Calculated properties

Ga4PAs3 (Amm2), -1.5% biaxial strain in the (001) plane by DFT-r2SCAN → lowest optical phonon at the zone centre (negative if imaginary) 62.72 cm⁻¹
Sr2SnZrO6 (strontium tin zirconium oxide) (Pmm2, no. 25), at 4 GPa by DFT-PBEsol → longest distance from Sn to its first shell of neighbours 2.046 Å, change in volume -2.377 %
In2GaAl3N6 (Cm) by PET-MAD-S 1.6 (machine-learned potential) → volume 12 Å³ per atom
ordered Zr0.75Ti0.25Se2 (P-43m, no. 215) by MACE-MPA-0 (machine-learned potential) → volume 24 Å³ per atom